Computed values

We ran r2SCAN+SOC on Li substituting for Au (next to 5 Au, 4 Ca and 1 Sc) in CaScAu4 (space group P4/mmm) (1 in 16) and found that its substitution energy is 0.36 eV. When rhombohedral CoCu3Pt3 (space group R3m, no. 160) is calculated with DFT (r2SCAN), the net magnetic moment is 0.28 μB per atom. When a trigonal MgPbSe3Sn(11-20) slab (space group P3m1, no. 156) (8.3 Å film) is calculated with DFT (r2SCAN), the electron affinity is 3.34 eV. We ran hybrid DFT (HSE06) on Y_Ba (site 3 of 4) in monoclinic Ba7In3O2 (space group P2/m, no. 10) (1 in 14) and found that its substitution energy is -0.45 eV. When the (100) surface of TiIn2 (space group Cmmm) (4.2 Å film) is calculated with DFT (r2SCAN), the surface energy is 1.11 J/m². We ran DFT (PBEsol) on a tetragonal CuMoNi2(110) slab (space group P4/mmm, no. 123) (3.7 Å film) and found that its work function is 4.81 eV. When a hexagonal Al6FeGe2(10-10) slab (space group P-62m, no. 189) (17.5 Å film) is calculated with HSE12 (remark: doubtful: it includes the strain energy of another functional's geometry), the surface energy is 0.70 J/m². When an ultrathin sheet of rhombohedral AlGe2O6Ta (space group R3, no. 146) (2 layers) is calculated with r2SCAN+rVV10, the cleavage energy is 0.27 J/m². We ran hybrid DFT (HSE06) on Au_Cu in orthorhombic Al4CuPdY2 (space group Amm2, no. 38) (1 in 4) and found that its substitution energy is -1.01 eV. We ran DFT (PBEsol) on S_O in cubic Cu3O12Ru4 (space group Im-3, no. 204) (1 in 24) and found that its substitution energy is 2.48 eV. We ran hybrid DFT (HSE06) on orthorhombic AlCa2Rh4Si3 (space group C222, no. 21) and found that its density of states within about 0.4 eV of the Fermi level is 0.343 states/eV per atom. When a trigonal Au2CoCuSn4(11-20) slab (space group P3m1, no. 156) (6.2 Å film) is calculated with hybrid DFT (HSE06), the calculated band gap is 0.00 eV. We ran r2SCAN+SOC on neutral V_Au (next to 3 Au) in orthorhombic Au3GaSr2 (space group Pmm2, no. 25) (24-atom cell, from the pure elements) (remark: doubtful: it includes the strain energy of another functional's geometry) and found that its formation energy is 1.19 eV. We ran r2SCAN+rVV10 on neutral V_S (next to 1 Cr and 2 Ta) in monoclinic CrS6Ta2 (space group C2/m, no. 12) (36-atom cell, from the pure elements) (remark: doubtful: the cell isn't fully relaxed) and found that its formation energy is 2.84 eV. We ran SG4 on Ir_Ga (site 2 of 2) in monoclinic CaGa4O7 (space group C2/c, no. 15) (1 in 8) (remark: doubtful) and found that its calculated widest gap near the Fermi level is 1.127 eV. We ran DFT (r2SCAN) on a monoclinic BaCoO8Te2(100) slab (space group C2/m, no. 12) (8.5 Å film) and found that its surface energy is 0.39 J/m².